Simulation summary

formula, space group, case, functional, remark, result, observed
Al2NAs, P3m1, -, LDA, -, cell volume per atom 15.5 Å3/atom, -
Zr3SiO8, Cmmm, "Nb substituting for Zr (site 2 of 2), 1 in 6", PBEsol, -, total magnetic moment per cell 1 μB; largest local magnetic moment (spin contribution) 0.656 μB, -
InP (110) surface, -, 16.9 Å thin film, PBEsol, -, VBM depth below vacuum 5.18 eV, "ionisation energy 5.69 eV ((110) face, photothreshold)"
Ga2NiS4, -, 2D sheet, PBE, -, E_vac − E_CBM 4.30 eV, -
L11 PtCo, R-3m, "(11-20) surface, 4.1 Å film", PBE, -, average nearest-neighbor distance 2.504 Å; slab thickness between the outermost nuclei 2.654 Å; minimum atomic pair distance r_min 2.286 Å, -
GeSiN2O (100) surface, P2_1, 4.8 Å thin film, PBE0@PBE, -, VBM depth below vacuum 8.22 eV, -
Ni2InSb, Pmn21, "(100) surface, 7.7 Å film", AM05, -, E_vac − EF 4.43 eV, -
rhombohedral Sb2Te3, R-3m, "sheet, 3 layers", MACE-MPA-0+D3(BJ) (machine-learned potential), -, cleavage energy 0.51 J m⁻², -
ReTiSi, -, "(10-10)-oriented film, approximately 8 Å thick, indexed in the unit cell of the ordered structure", revPBE, -, E_vac − EF 4.41 eV, -
Zn4Se2TeS (100) surface, I-42m, 14.2 Å thin film, r2SCAN, -, E_vac − E_CBM 3.77 eV, -
In4P3Sb, I-42m, -, PBEsol, -, cell volume per atom 27.5 Å3/atom, -
Al2Ga2ScLu3O12, R3, -, SevenNet-0 (machine-learned potential), doubtful: the cell and its end members may not have kept one structure, mixing energy relative to Lu2GaAlO6 and Sc2GaAlO6 in the R3 structure 2.915 meV/atom, -
Na4SeSO8, F222, "F substituting for O (4-fold site), 1 in 16", PBEsol, -, energy of substitution -0.33 eV, -
Cd3SSeTe (11-20) surface, P3m1, 8.7 Å thin film, HSE06, -, E_vac − E_CBM 3.81 eV, -
ZrHfBr4Cl4, P2, -, PBE+D3(BJ), -, cell volume per atom 30.0 Å3/atom, -
Mo4S3Te5, Pm, "2D sheet, 2 ML", LDA, -, DOS near EF (about ±0.2 eV) 0.342 states/eV per atom, -